crystal; space group; system; functional; remark; ⁶⁹Ga principal hyperfine coupling constant (smallest in magnitude) [MHz]; intermediate-magnitude principal value of the ⁶⁹Ga hyperfine tensor [MHz]; ⁶⁹Ga principal hyperfine coupling constant (largest in magnitude) [MHz]
β-Ga2O3; C2/m; N on O's site next to Zn on Ga's site, charge +2, spin 1, on the Ga site with 4 O at a mean 1.84 Å and the O site with 3 Ga at a mean 1.91 Å, about C1 symmetry, nucleus: Ga with 4 O at 1.78 to 2.05 Å, 2.77 Å from the atom with the most spin; HSE06; "the ground state is unsure; the isotropic part lacks core polarization"; 28.1; 28.2; 44.9
wurtzite GaN; P63mc; Ge on Ga's site next to Mn on Ga's site, charge 0, spin 5/2, about C1 symmetry, nucleus: Ga with 4 N at 1.91 to 1.96 Å, 3.17 Å from the atom with the most spin; HSE06; the isotropic part lacks core polarization; 7.66; 8.43; 9.86
zinc blende GaP; -; gold replacing gallium (AuGa), charge -1, spin 1/2, about Cs symmetry, nucleus: Ga with 4 P at 2.35 to 2.38 Å, 5.87 Å from the atom with the most spin, mean of 2 alike; HSE06; the isotropic part lacks core polarization; 28.8; 30.1; 46.4
zinc blende GaAs; -; beryllium–oxygen complex (BeGa–OAs), charge -1, spin 1/2, about Cs symmetry, nucleus: Ga with 4 As at 2.45 to 2.46 Å, 4.05 Å from the atom with the most spin, mean of 2 alike; HSE06; "this charge is never the stable one; the isotropic part lacks core polarization"; 131; 133; 149